Calculated properties

Calculations on tetragonal Pd4P(001) surface (space group I41/a) (5.6 Å thick) with DFT (PBEsol) yield a γ_surf of 1.75 J/m2.
With r2SCAN meta-GGA, we obtain for neutral F at an interstitial site (F_i) in rhombohedral InGa5AlAs7 (space group R3m) (supercell of 42 atoms) a maximum host-atom displacement of 0.442 Å.